compound  system  functional  Hg-N(amine) bond order (Wiberg)  Hg–OH Wiberg bond index
aqueous [Hg(NH2OH)(OH)(H2O)2]⁺  distorted seesaw, singlet, ligand bound by 1 amine N, protonated at O on N; ligand, in any protonation state: hydroxylamine  ωB97M-V/SMD//B3LYP-D4 with no outer waters  0.34  0.48